## 4H-SiC [P6_3mc], complex of titanium at the silicon position and oxygen at the carbon position, 4H polytype, C(h) and Si(k) sites, q = +1, S = 1/2, symmetry ~Cs
DFT-HSE06 results
net spin on all the C atoms: 0.03 electrons
net spin on all the O atoms: 0.04 electrons
net spin on all the Si atoms: 0.08 electrons
net spin on all the Ti atoms: 0.86 electrons